Calculated properties

* Pt5GaP (P4/mmm), r2SCAN structure: DFT-PBEsol (remark: the lattice has imaginary phonons at 295 K in one or more functionals) ρ₀λ product along a (constant mean free path approximation) 41.2 ×10⁻¹⁶ Ω m², resistivity–mean free path product for transport along c, constant-λ approximation 31.5 ×10⁻¹⁶ Ω m², ρ·λ (constant-MFP model, with ρ taken as 3/Tr σ) 37.3 ×10⁻¹⁶ Ω m²
* ullmannite (NiSbS), r2SCAN structure: DFT (r2SCAN) ρ₀λ product (constant mean free path approximation) 28.7 ×10⁻¹⁶ Ω m²
* Ni4B3 (#15), r2SCAN structure, axes b < a < c: DFT-PBEsol ρ·λ (constant-MFP model, with ρ taken as 3/Tr σ) 16.1 ×10⁻¹⁶ Ω m²
* eta2-CuAl (C2/m): r²SCAN with spin–orbit coupling (remark: not checked against measurements) resistivity–mean free path product ρλ, xx component along a, constant-λ approximation 14.8 ×10⁻¹⁶ Ω m², ρ_yy λ along b in the constant-mean-free-path approximation 11.0 ×10⁻¹⁶ Ω m², (ρλ)_zz, constant mean free path 12.0 ×10⁻¹⁶ Ω m², ρλ product (constant mean free path), xz 1.96 ×10⁻¹⁶ Ω m², product of bulk resistivity and electron mean free path, averaged over current directions, with constant mean free path 12.3 ×10⁻¹⁶ Ω m²
* LaAlSi2 (P-3m1), r2SCAN structure: DFT-PBEsol ρ₀λ product along a (constant mean free path approximation) 17.0 ×10⁻¹⁶ Ω m², resistivity–mean free path product for transport along c, constant-λ approximation 117 ×10⁻¹⁶ Ω m², ρ·λ (constant-MFP model, with ρ taken as 3/Tr σ) 23.8 ×10⁻¹⁶ Ω m²
* BaPt (#194), r2SCAN structure: DFT-PBEsol ρ₀λ product along a (constant mean free path approximation) 53.8 ×10⁻¹⁶ Ω m², resistivity–mean free path product for transport along c, constant-λ approximation 55.7 ×10⁻¹⁶ Ω m², ρ·λ (constant-MFP model, with ρ taken as 3/Tr σ) 54.4 ×10⁻¹⁶ Ω m²
* Y3Pt2Ga9 (#71), r2SCAN structure, axes a < b < c: hybrid DFT (HSE06) ρ₀λ product along a (constant mean free path approximation) 15.9 ×10⁻¹⁶ Ω m², b-axis ρ₀λ figure of merit in the constant-mean-free-path approximation 17.7 ×10⁻¹⁶ Ω m², resistivity–mean free path product for transport along c, constant-λ approximation 36.6 ×10⁻¹⁶ Ω m², ρ·λ (constant-MFP model, with ρ taken as 3/Tr σ) 20.5 ×10⁻¹⁶ Ω m²
* Heusler LiPd2Ge (#225), r2SCAN structure: DFT (r2SCAN) (remark: the lattice has imaginary phonons at 295 K in one or more functionals) ρ₀λ product (constant mean free path approximation) 7.85 ×10⁻¹⁶ Ω m²